Computed values

## melt-quenched amorphous InGaZnO4 (quench rate 3 K/ps), O atom (bonded to 1 In, 1 Ga and 2 Zn at 1.94 to 2.15 Å), melt-quench model no. 3, without defects
LAK on r2SCAN geometries results
remark: such values missed their lab check; a learned potential made the glass
quadrupole coupling C_Q of ¹⁷O: 2.73 MHz